Computed values

| crystal | symmetry | system | functional | density of states within about 0.2 eV of the Fermi level [states/eV per atom] | energy relative to the unstrained cell [meV/atom] | uniaxial stress, positive in tension [GPa] |
|---|---|---|---|---|---|---|
| Pd8Te | I4/mmm, tetragonal | +2.25% [110] uniaxial strain, lateral dimensions fixed | DFT (r2SCAN) | 1.029 | 4.307 | 3.816 |